Calculated properties

crystal	space group	functional	result
BeCdSi2As4	I-4	r2SCAN meta-GGA	electron mass m* in the basal (ab) plane 0.35 m₀; m_e* along c 0.33 m₀
Cs2Sn2SeS2	C2/m	r2SCAN+rVV10	electron effective mass along the b axis 1.0 m₀; m_e* along a 1.3 m₀; electron effective mass perpendicular to the ab plane 4.3 m₀
C13H11N3O2	P-1	r2SCAN+rVV10	m_e* (20° from [001]) 1.8 m₀; electron effective mass along a direction 7° from [100] 2.9 m₀; electron effective mass m* along a direction tilted 2° from the reciprocal axis b* 26 m₀
NiTi2O2(PO4)2	P21/c	r2SCAN+U	electron effective mass along the b axis 12 m₀; electron mass 2° off the ab-plane normal 15 m₀